Calculated properties

crystal & symmetry & system & method & remark & result \\
\hline
Na₂WOCl₅ & I4mm, tetragonal & - & r2SCAN & - & volume 25.4 Å³ per atom \\
RuSi (ruthenium monosilicide) & P4/nmm, tetragonal & in the unit cell of PtSi & MS2 & - & net magnetic moment 0.29 μB per atom \\
ordered BeSn₀.₅Si₀.₅P₂ & I4̄, tetragonal & - & LDA & - & computed band gap 0.82 eV \\
NaCa₂AsO & P4/mmm, tetragonal & - & PBEsol & - & volume 19.1 Å³ per atom \\
Sc₂AsS & R3̄m, rhombohedral & - & HSE06 & - & computed band gap 0.00 eV \\
Cd2Si2P3Sb & C2 & - & MACE-MPA-0 (machine-learned potential) & without LO-TO splitting & highest zone-center phonon frequency 410 cm⁻¹ \\
I₈BrCl₃ & P1, triclinic & -1.5% isotropic strain within the (100) plane & r2SCAN+D3(BJ) & - & longest distance from I to its first shell of neighbours 3.630 Å; strain normal to the (100) plane 1.199 % \\
YCuGa₂Al₄ & P4/mmm, tetragonal & - & HSE06 & - & computed band gap 0.00 eV \\
MgY₃N & Pm3̄m, cubic & +1.5% isotropic strain within the (001) plane & SCAN & - & energy relative to the unstrained cell 3.403 meV/atom; mean in-plane stress, positive in tension 1.601 GPa \\
rock-salt PbSe & Fm-3m & +1.8% shear strain between [001] and [110] & optB88-vdW & - & lowest optical phonon at the zone centre (negative if imaginary) 39.78 cm⁻¹ \\
Ge₃S₅Se & Cm, monoclinic & - & HSE06 & - & computed smallest direct gap 0.986 eV \\
TlGa₂Al₃As₆ & P3m1, trigonal & - & HSE06 & - & volume 23.9 Å³ per atom \\